Compound  Case  Theory  Result
second transition state in the aqueous cleavage of the Si-P bond of SiH2(OH)-PH2 (a cluster model of phosphorus-doped silicon) by F⁻  3 further explicit waters, etchant at 1 mol/L, associative path; at this point: Si-P breaks  B3LYP-D4/C-PCM  interatomic distance r(Si-P) for the bond to the departing group 3.207 Å; unsigned wavenumber of the imaginary mode 63 cm⁻¹
second intermediate in the aqueous oxidation of the Si-P bond of SiH2(OH)-PH2 (a cluster model of phosphorus-doped silicon) by H2O2  3 further explicit waters, etchant at 1 mol/L, multistep oxidation; at this point: adduct  B3LYP-D4/C-PCM  interatomic distance r(Si-P) for the bond to the departing group 2.285 Å
second intermediate in the aqueous oxidation of the Si-P bond of SiH2(OH)-PH2 (a cluster model of phosphorus-doped silicon) by peracetic acid  3 further explicit waters, etchant at 1 mol/L, multistep oxidation; at this point: adduct after the oxidant has split  B3LYP-D4/C-PCM  interatomic distance r(Si-P) for the bond to the departing group 2.653 Å
first transition state in the aqueous cleavage of the Si-P bond of SiH2(OH)-PH2 (a cluster model of phosphorus-doped silicon) by HF  3 further explicit waters, etchant at 1 mol/L, associative path; at this point: Si-F forms and 2 H transfers  B3LYP-D4/C-PCM  interatomic distance r(Si-P) for the bond to the departing group 2.291 Å; unsigned wavenumber of the imaginary mode 541 cm⁻¹; d(Si–F) of the forming bond 1.910 Å; ∠(incoming group···central atom–leaving group) 85 °
second transition state in the aqueous cleavage of the Si-P bond of SiH2(OH)-PH2 (a cluster model of phosphorus-doped silicon) by HF  3 further explicit waters, etchant at 1 mol/L, associative path; at this point: Si-P breaks and H transfer  B3LYP-D4/C-PCM  interatomic distance r(Si-P) for the bond to the departing group 2.478 Å; unsigned wavenumber of the imaginary mode 954 cm⁻¹